Computed values

Compound, Symmetry, Theory, Result
Mn2SrTl3Cl9, P-3m1, r2SCAN+U+rVV10, strontium electric field gradient (Vzz) -4.53 ×10²¹ V/m²; EFG asymmetry parameter η at the Sr site 0.00; absolute value of the nuclear quadrupole coupling constant of strontium 33.4 MHz; highest Sr NQR frequency 5.57 MHz; manganese electric field gradient (Vzz) 0.50 ×10²¹ V/m²; EFG asymmetry parameter η at the Mn site 0.00
YRu4P2, P42/mnm, DFT-r2SCAN, phosphorus electric field gradient (Vzz) 1.21 ×10²¹ V/m²; EFG asymmetry parameter η at the P site 0.86
Pd2Rh7Y3, R-3m, DFT-r2SCAN, palladium electric field gradient (Vzz) -3.98 ×10²¹ V/m²; EFG asymmetry parameter η at the Pd site 0.00; absolute value of the nuclear quadrupole coupling constant of palladium 63.5 MHz; highest Pd NQR frequency 19.0 MHz
AgBa3Si2O8, C2/m, DFT-r2SCAN, silver electric field gradient (Vzz) 12.6 ×10²¹ V/m²; EFG asymmetry parameter η at the Ag site 0.19; silicon electric field gradient (Vzz) -2.37 ×10²¹ V/m²; EFG asymmetry parameter η at the Si site 0.73